Computed values

Crystal	System	Method	Remark	S–T gap E$_{triplet}$ − E$_{singlet}$ (without ZPVE) [eV]
gaseous HfF⁺	singlet, cation of: hafnium monofluoride	PBE0-D3(BJ)//ωB97X-D3(BJ)	-	0.12
gaseous Mo(allyl)3⁺	singlet, cation of: tris(allyl)molybdenum	ωB97M-V//ωB97X-D3(BJ)	a ground state's spin is unsure	0.00
gaseous ZrCpMe2⁻	singlet, anion of: (cyclopentadienyl)dimethylzirconium	PBE0-D3(BJ)//ωB97X-D3(BJ)	a ground state's spin is unsure	-0.14
gaseous ZrCl2(OMe)⁻	singlet, anion of: dichloro(methoxo)zirconium	r2SCAN-D4//ωB97X-D3(BJ)	-	0.11
gaseous IrCl2(OH)	name: dichloro(hydroxo)iridium	r2SCAN-D4//ωB97X-D3(BJ)	a ground state's spin is unsure	0.01
gaseous Mo(C4H6)(CO)	name: (butadiene)(carbonyl)molybdenum	ωB97M-V//ωB97X-D3(BJ)	-	0.25
gaseous HfH(NMe2)	name: (dimethylamido)hydridohafnium	PBE0-D3(BJ)//ωB97X-D3(BJ)	the spin-orbit correction may lower a closed shell slightly too much	0.34
gaseous MoH(CO)4⁺	singlet, cation of: tetracarbonylhydridomolybdenum	ωB97M-V//ωB97X-D3(BJ)	-	0.24